Simulation summary

Formula; System; Functional; Remark; Initial-state O 1s core-level binding energy shift relative to the O average in the defect-free film [eV]; Initial-state oxygen 1s core-electron binding energy minus that of the same atom without the defect [eV]
low-density amorphous structure of InGaZnO4 at 5.53 grams per cubic centimetre; "O atom (bonded to 1 In, 1 Ga and 1 Zn; 3.67 Å from the defect) at interstitial H (charge -1; as H on metal; nearest metals Zn at 1.7 Å, In at 1.9 Å, Zn at 2.9 Å, In at 2.9 Å and In at 3.4 Å)"; r2SCAN; "not checked against measurements; a learned potential made the glass; usually not the lowest form at this charge; without the cell's charged background, about 0.2 eV higher per unit of positive charge; with the core hole its sign may differ"; 0.07; 0.04